DFT results

crystal & symmetry & observed & method & remark & net magnetization [Bohr magnetons per atom] \\
\hline
ThGeO4 & I41/amd & - & HSE06 & - & 0.00 \\
Ca2Mn5Al3 & I4/mmm & - & r2SCAN & the magnetic order is undecided & 1.17 \\
YbPt2Sb & P6_3/mmc, hexagonal & - & PBE & - & 0.00 \\
Eu3BiN & Pm-3m, cubic & - & r2SCAN & - & 4.20 \\
Pd4BiSb12 & P2_1, monoclinic & - & r2SCAN & - & 0.00 \\
Lu2CI2 & P-3m1 & - & r2SCAN+rVV10 & - & 0.00 \\
Li3Ni4O7 & R3 & - & r2SCAN+U+rVV10 & - & 0.07 \\
MnAsS & Pmn2_1, orthorhombic & - & PBE & - & 0.00 \\
KCr4O8 & I4/m & saturation moment per atom 0.68 μB & r2SCAN+rVV10 & - & 0.69 \\
LiB3O5 & P2_1, monoclinic & - & r2SCAN & - & 0.00 \\
TiCoB & P-62m, hexagonal & - & PBEsol & - & 0.00 \\
RbLiSi2O5 & Cc, monoclinic & - & r2SCAN & - & 0.00 \\
SrCrO2 & I-42d & - & r2SCAN & - & 0.00 \\
BaNi2SiP3 & P42/mmc & - & r2SCAN & - & 0.00 \\
CaCu2F9 & P321, trigonal & - & r2SCAN & - & 0.00 \\
Mg2Zr5O12 & P1, triclinic & - & r2SCAN & - & 0.00 \\